monoclinic F$_{8}$Sc$_{2}$Sr (C2/m), Sr antisite on the Sc site by r²SCAN with HSE06 band edges (remark: further charges may be stable) => emission FWHM at 300 K for electron capture in charge state 0 1.01 eV
ZnMo2O4 (Fd-3m), (110) surface, ending in half a plane of MoO2 over ZnMoO2, MoO2 and ZnMoO2, from the bulk band edges by r²SCAN+U => electron affinity 2.29 eV
sinoite (N$_{2}$OSi$_{2}$), complex of B replacing Si and a vacant O site by HSE06 (remark: the host may rearrange around B_Si–v_O(-3); B_Si–v_O(-3) may not be converged; at or just beyond a band edge in HSE06) => (−/3−) CTL above the VBM 6.94 eV, (−/3−) CTL below the CBM -0.33 eV
K3AlAs2 (P-1), Mg on Al's site, site 2i at 0.43 0.28 0.08, in the growth that favours it most by r²SCAN+rVV10 with HSE06 band edges (remark: further charges may be stable) => formation energy (E$_{F}$ = E$_{g}$/2) 0.33 eV
triclinic Ba$_{3}$O$_{18}$P$_{4}$V$_{2}$ (P$\bar{1}$), N replacing O, site 2i at 0.05 0.48 0.13, in equilibrium with the phases into which the crystal would decompose by r²SCAN with HSE06 band edges => defect formation energy ΔH$_{D}$,q (q = +3, E$_{F}$ = E$_{V}$) 0.77 eV, defect formation energy ΔH$_{D}$,q (q = +2, E$_{F}$ = E$_{V}$) 1.13 eV, defect formation energy ΔH$_{D}$,q (q = +1, E$_{F}$ = E$_{V}$) 2.60 eV, defect formation energy ΔH$_{D}$,q (q = 0, E$_{F}$ = E$_{V}$) 4.58 eV, defect formation energy ΔH$_{D}$,q (q = -1, E$_{F}$ = E$_{V}$) 6.65 eV
Fe$_{1.5}$Cu$_{1.5}$Sn (P6$_{3}$/mmc), random-alloy phase by r²SCAN => volume 14.2 Å³ per atom
Sr2RhSbO6 (P21/c), (001) surface, ending in Sr2O2 over 2 O, from the bulk band edges by HSE06 => IP 3.78 eV
monoclinic Ag$_{3}$InO$_{8}$P$_{2}$ (C2/m), Ag/In site exchange, charge: 0 by r²SCAN (remark: Another defect let the crystal relax to a form that is 3 meV per atom lower, so the crystal is unstable at 0 K) => formation energy of a close antisite pair 1.94 eV
Al11O15N (P1), C on N's site, in the growth that favours it most by r²SCAN with HSE06 band edges => formation energy (E$_{F}$ = E$_{g}$/2) 2.53 eV
monoclinic F$_{2}$NiTe (P2/c) by r²SCAN+rVV10 => DOS(E$_{F}$) (with SOC) 0.16 per eV per atom
Li3BN2 (P21/c), interstitial N by r²SCAN with HSE06 band edges => ZPL (e⁻ capture at q = 0) 2.42 eV, relaxation energy for electron capture in charge state 0 1.45 eV, avg. phonon energy (e⁻ capture at q = 0) 99 meV, configuration-coordinate crossing-point barrier for electron capture by the 0 charge state 0.16 eV, photoluminescence peak energy for radiative recombination of a conduction-band electron with the defect in charge state 0 0.97 eV, emission FWHM at 300 K for electron capture in charge state 0 0.91 eV
Al4C2SeS (I-4), (101) surface, ending in half a plane of Se over Al, from the bulk band edges by r²SCAN => electron affinity 4.26 eV